DFT results

Na2Te2O7 in Imma | r2SCAN+rVV10 | computed least direct gap 1.66 eV
monoclinic Ag$_{2}$SnTe$_{3}$ in Cc | HSE06 | computed least direct gap 0.30 eV